Task: estimate the r2SCAN+rVV10 result for Si4SeS3 (C2).
Answer: average distance from S to its 2 nearest neighbors 2.161 angstrom and average distance from Se to its 2 nearest neighbors 2.303 angstrom

Q: What does r²SCAN give for Sr₂Ni₂S₅O (Amm2)?
A: The average distance from S to its 2 nearest neighbors is 2.307 angstrom.

Task: estimate the HSE result for Fr₄Mg₂SeS₃ (Cm).
Answer: average distance from S to its 2 nearest neighbors 2.478 angstrom and average distance from Se to its 2 nearest neighbors 2.619 angstrom

Task: estimate the rev-vdW-DF2 result for Sb₆SeS₅ (P1).
Answer: average distance from S to its 2 nearest neighbors 2.579 angstrom

Q: What does r2SCAN+rVV10 give for Si₄Se₃S (C2)?
A: The average distance from S to its 2 nearest neighbors is 2.163 angstrom and the average distance from Se to its 2 nearest neighbors is 2.305 angstrom.

Q: What does r2SCAN+D3(BJ) give for TeS (C2)?
A: The average distance from S to its 2 nearest neighbors is 2.460 angstrom and the average distance from Te to its 2 nearest neighbors is 2.460 angstrom.

Q: What does HSE give for Al₄Te₃S₃ (Cm)?
A: The average distance from S to its 2 nearest neighbors is 2.303 angstrom and the average distance from Te to its 2 nearest neighbors is 2.587 angstrom.

Task: estimate the rev-vdW-DF2 result for Se3S5 (P1).
Answer: average distance from S to its 2 nearest neighbors 2.196 angstrom

Q: What does GGA-PBEsol give for SrAu₂SnSeS₃ (P1)?
A: The average distance from S to its 2 nearest neighbors is 2.384 angstrom.

Task: estimate the HSE result for Si₂SO₃ (C2).
Answer: average distance from S to its 2 nearest neighbors 2.109 angstrom and average distance from O to its 2 nearest neighbors 1.618 angstrom